First-principles data

Within DFT (r2SCAN), Ti6ZnGa (space group Pm-3, no. 200) is found to have a volume of 16.1 Å³/atom.
Within hybrid DFT (HSE06), SrSe3 (space group P-42_1m, no. 113) is found to have a volume of 26.2 Å³/atom.